compound & space group & system & method & remark & electron band mass [m₀] & experiment \\
\hline
YGaAl$_4$N$_6$ (yttrium gallium aluminum nitride) & Cm, No. 8 & (100) plane strained biaxially by +4.5%, remaining dimensions unchanged & GLLB-SC & - & 0.26 & - \\
Cu$_3$VSe$_2$S$_2$ & Cmm2, No. 35 & (010) plane strained biaxially by +2.4% & DFT-PBE & - & 1.66 & - \\
HfZrNi2Sn2 & R3m & +1% uniaxial strain along [0001] & DFT-PBE & - & 0.51 & - \\
Zr$_3$TiO$_8$ (zirconium titanium oxide) & Amm2, No. 38 & -0.5% strain applied along the [100] axis & DFT-PBE & doubtful & 2.46 & - \\
CaScBiTe$_2$Se$_2$ & P2/m, No. 10 & - & revPBE & doubtful & 0.47 & - \\
YScGaN$_3$ (yttrium scandium gallium nitride) & Cm, No. 8 & - & DFT-PBEsol & - & 0.29 & - \\
InGaTe$_2$ (indium gallium telluride) & - & freestanding sheet & DFT-PBEsol & doubtful & 0.12 & - \\
WSeTe & Cm, No. 8 & - & optB88-vdW & - & 0.63 & - \\
Sr$_2$HfTiO$_6$ (strontium hafnium titanium oxide) & I4/m, No. 87 & (001) plane strained biaxially by -0.5% & DFT-PBEsol & doubtful & 0.77 & - \\
PbZnSSe & P3m1, No. 156 & -0.75% strain applied along the [1-100] axis & vdW-DF2 & doubtful: the gap is so narrow that the bands may be inverted & 0.12 & - \\
SnSi$_5$C$_6$ & P3m1, No. 156 & - & DFT-PBEsol & - & 0.44 & - \\
Al$_2$AsSb & P3m1, No. 156 & +2% strain along the [0001] axis, no transverse cell relaxation & PBE+D3(BJ) & - & 0.10 & - \\
LiBiTi$_2$O$_6$ (lithium bismuth titanium oxide) & R3, No. 146 & (0001) plane strained biaxially by -2% & DFT-PBEsol & doubtful & 1.62 & - \\
ferroelectric orthorhombic HfO$_2$ & - & (010) plane strained biaxially by +2.4% & DFT-PBEsol & doubtful & 1.33 & - \\
B4 MgO & - & +1.8% [1-100]/[0001] shear strain & DFT (LDA) & - & 0.34 & - \\
TiSiO$_4$ & P2, No. 3 & +4.5% [100]/[001] shear strain & DFT-PBEsol & doubtful & 4.74 & - \\
SrAl$_2$B$_2$O$_7$ & R32, No. 155 & - & DFT-PBEsol & - & 0.54 & - \\
Pb$_4$SSe$_2$Te & Pm, No. 6 & - & DFT-r2SCAN & - & 0.37 & - \\
Mn2SiO4 & I-42m & - & DFT (LDA) & not the ground state & 0.40 & - \\
Ga$_3$AlAs$_4$ (gallium aluminum arsenide) & Amm2, No. 38 & at 4 GPa & DFT-PBE & - & 0.05 & - \\
WMoSe2Te2 & P-6m2 & - & LAK & - & 0.46 & - \\
Mg4Se3S5 & P1 & - & r2SCAN+D3(BJ)-ATM & - & 0.26 & - \\
SnHfO$_2$S & P4/mmm, No. 123 & at 4 GPa & GLLB-SC & - & 0.16 & - \\
rutile TiO2 & P42/mnm & -1.5% biaxial strain in the (001) plane & DFT-PBEsol & doubtful & 0.83 & unstrained TiO2 (anatase, I41/amd): electron mass 1 m_e (approximate) \\
Cu$_3$TaAs$_2$I$_2$ & Cmm2, No. 35 & (010) plane strained biaxially by +1.5% & DFT-PBEsol & - & 1.25 & - \\
Ca$_4$GeN$_4$ & P2$_1$/c, No. 14 & (010) plane strained biaxially by +1.5% & DFT-PBEsol & - & 0.33 & - \\
Ga$_4$Al$_2$P$_3$As$_3$ & P3m1, No. 156 & +1% strain applied along the [11-20] axis & DFT-r2SCAN & - & 0.15 & - \\
BaCaTi2O6 & P4/mmm & - & DFT-r2SCAN & - & 0.62 & - \\
SnGeSe$_2$ & Pmc2$_1$, No. 26 & - & DFT (LDA) & - & 0.25 & - \\
Mg6S5Te & P3m1 & - & DFT-PBEsol & - & 0.25 & - \\
MgSiSb$_2$ & Pna2$_1$, No. 33 & - & DFT-PBE & - & 0.08 & - \\
WMoO6 & P4cc & - & AM05 & doubtful & 0.22 & - \\